We ran DD-PBE0 on HSE06 geometries on a Fe-on-La substitution in hexagonal La2O3 (charge +2, spin 7/2, about Cs symmetry, nucleus: La with 7 O at 2.34 to 2.72 Å, 3.41 Å from the atom with the most spin, mean of 2 alike) and found that its net spin on the atom (in its Voronoi cell) is 0.000 electrons.
We ran HSE06 on a N-on-O substitution complexed with a F-on-O substitution in theta-Al2O3 (charge +1, spin 1/2, on the O site with 3 Al at a mean 1.83 Å and the O site with 3 Al at a mean 1.79 Å, about C1 symmetry, nucleus: F with 2 Al at 1.80 to 2.09 Å, part of the defect, 2.79 Å from the atom with the most spin) and found that its net spin on the atom (in its Voronoi cell) is 0.003 electrons and its net p spin on the atom (in its PAW sphere) is 0.002 electrons.
When a Ti-on-Si substitution complexed with antisite C on the Si sublattice in 4H-SiC (4H polytype, charge -1, spin 1/2, on the quasi-cubic site of Si and the quasi-cubic site of Si, about C1 symmetry, nucleus: C with 4 C at 1.60 to 1.68 Å, part of the defect, 3.1 Å from the atom with the most spin) is calculated with r²SCAN on HSE06 geometries, the net spin on the atom (in its Voronoi cell) is 0.034 electrons.
We ran DD-PBE0 on HSE06 geometries on Cr on Si's site in zinc-blende SiGe [F-43m] (an ordered alloy, charge -1, spin 3/2, about C3v symmetry, nucleus: Ge with 3 Si at 2.37 to 2.40 Å and 1 Cr at 2.46 Å, 2.46 Å from the atom with the most spin, mean of 3 alike) (remark: may be spin-contaminated) and found that its net spin on the atom (in its Voronoi cell) is -0.089 electrons.
We ran DD-PBE0 on HSE06 geometries on interstitial Ag in β-Si3N4 [P63/m] (charge 0, spin 1/2, about C3h symmetry, nucleus: Si with 4 N at 1.72 to 1.77 Å, 2.71 Å from the atom with the most spin, mean of 3 alike) and found that its net spin on the atom (in its Voronoi cell) is 0.016 electrons.
We ran DD-PBE0 on HSE06 geometries on antisite O on the N sublattice complexed with an Al-on-Si substitution in sinoite (Si2N2O) (charge +1, spin 1/2, about C1 symmetry, nucleus: Si with 1 O at 1.60 Å and 3 N at 1.70 to 1.76 Å, 1.76 Å from the atom with the most spin) and found that its net spin on the atom (in its Voronoi cell) is -0.006 electrons.
We ran HSE06 on a N-on-O substitution complexed with a La-on-Zr substitution in HfZrO4 [Pc] (polar orthorhombic phase, Hf and Zr in alternate (001) planes, charge +1, spin 1/2, on the O site with 2 Hf and 2 Zr at a mean 2.19 Å, about C1 symmetry, nucleus: Zr with 6 O at 1.97 to 2.25 Å and 1 N at 2.17 Å, 2.17 Å from the atom with the most spin) and found that its net spin on the atom (in its Voronoi cell) is -0.007 electrons, its net s spin on the atom (in its PAW sphere) is -0.002 electrons, its net p spin on the atom (in its PAW sphere) is -0.001 electrons and its net d spin on the atom (in its PAW sphere) is -0.006 electrons.
We ran PBEsol on HSE06 geometries on a Zn-on-Sn substitution complexed with a Nb-on-Sn substitution in rutile SnO2 (charge 0, spin 1/2, about Cs symmetry, nucleus: Sn with 6 O at 2.01 to 2.08 Å, 4.7 Å from the atom with the most spin) and found that its net spin on the atom (in its Voronoi cell) is -0.001 electrons.
When a Zr-on-Hf substitution complexed with a Si-on-Hf substitution in ferroelectric orthorhombic HfO2 (charge -1, spin 1/2, about C1 symmetry, nucleus: Si with 3 O at 1.68 to 1.71 Å, part of the defect and with the most spin) is calculated with PBEsol on HSE06 geometries (remark: the electron may be partly the host's own), the net spin on the atom (in its Voronoi cell) is 0.551 electrons.
We ran DD-PBE0 on HSE06 geometries on a S-on-O substitution complexed with a S-on-O substitution in α-quartz SiO2 [P3221] (charge +1, spin 1/2, about C2 symmetry, nucleus: Si with 3 O at 1.59 to 1.60 Å and 1 S at 2.15 Å, 2.15 Å from the atom with the most spin, mean of 2 alike) and found that its net spin on the atom (in its Voronoi cell) is 0.013 electrons.
When an interstitial Ni atom complexed with Ga at a substitutional site in diamond cubic Si (charge 0, spin 1/2, about Cs symmetry, nucleus: Ni with 5 Si at 2.31 to 2.36 Å and 1 Ga at 2.37 Å, part of the defect and with the most spin) is calculated with HSE06, the net spin on the atom (in its Voronoi cell) is 0.465 electrons, the net s spin on the atom (in its PAW sphere) is 0.001 electrons, the net p spin on the atom (in its PAW sphere) is -0.002 electrons and the net d spin on the atom (in its PAW sphere) is 0.493 electrons.
We ran DD-PBE0 on HSE06 geometries on an Y monovacancy complexed with a N-on-O substitution in cubic Y2O3 (charge +1, spin 1/2, on the Y site with 6 O at a mean 2.28 Å, about C1 symmetry, nucleus: Y with 6 O at 2.16 to 2.80 Å, 3.72 Å from the atom with the most spin) and found that its net spin on the atom (in its Voronoi cell) is 0.002 electrons.
We ran HSE06 on a Na-on-Mg substitution complexed with a Ga-on-Mg substitution in MgO [Fm-3m] (charge -1, spin 1/2, about C2v symmetry, nucleus: Ga with 6 O at 2.08 to 2.29 Å, part of the defect and with the most spin) (remark: this charge is never the stable one) and found that its net spin on the atom (in its Voronoi cell) is 0.392 electrons, its net s spin on the atom (in its PAW sphere) is 0.386 electrons, its net p spin on the atom (in its PAW sphere) is 0.015 electrons and its net d spin on the atom (in its PAW sphere) is -0.003 electrons.
We ran HSE06 on N on O's site next to a vacancy of O in rutile GeO2 [P42/mnm] (charge 0, spin 1/2, about C2v symmetry, nucleus: Ge with 5 O at 1.83 to 1.87 Å, with the most spin) (remark: this charge is never the stable one) and found that its net spin on the atom (in its Voronoi cell) is 0.194 electrons, its net s spin on the atom (in its PAW sphere) is 0.042 electrons, its net p spin on the atom (in its PAW sphere) is 0.037 electrons and its net d spin on the atom (in its PAW sphere) is 0.011 electrons.
We ran DD-PBE0 on HSE06 geometries on a Mn-on-Ga substitution in zinc-blende GaP [F-43m] (charge 0, spin 2, about C3v symmetry, nucleus: Ga with 4 P at 2.33 to 2.36 Å, 3.9 Å from the atom with the most spin, mean of 6 alike) and found that its net spin on the atom (in its Voronoi cell) is 0.015 electrons.
We ran PBEsol on HSE06 geometries on Ta on Zr's site in monoclinic ZrO2 [P21/c] (charge 0, spin 1/2, about C1 symmetry, nucleus: Zr with 7 O at 2.05 to 2.28 Å, 3.44 Å from the atom with the most spin) and found that its net spin on the atom (in its Voronoi cell) is 0.021 electrons.